Computed values

| Formula | Symmetry | Functional | Mean atomic volume [Å³ per atom] |
|---|---|---|---|
| Pt₂As₂O₇ | Fd-3m | r2SCAN meta-GGA | 11 |
| Sr₂MnPt₃Ge₄ | P-4m2 | r2SCAN meta-GGA | 20 |
| KNa2GdI6 | C2 | r²SCAN+rVV10 | 42 |
| SrMgAg₂Al₂ | P-3m1 | r2SCAN meta-GGA | 22 |
| NiPt₄Zn₅ | P4/mmm | r2SCAN meta-GGA | 14 |
| FrRb₂Ag₃As₂ | R-3m | r²SCAN+rVV10 | 30 |
| LaCuAsO | P4/nmm | r2SCAN meta-GGA | 18 |
| Pd₅AgP | P4/mmm | r2SCAN meta-GGA | 15 |